First-principles data

Zr(CH3O)(MeCp) adsorbed on Si-terminated ZrSi2(021) (axes c < a < b) by rev-vdW-DF2 -> nearest surface Si distance from adsorbate Zr 2.61 Å, minimum Zr(ads)-Zr(surf) bond distance 3.23 Å, nearest surface Zr distance from adsorbate O 2.25 Å, longest zirconium-carbon bond length in the adsorbate 2.56 Å, r_max(C–C), adsorbate-internal bonds 1.50 Å, d(Zr–O) in the adsorbate 2.10 Å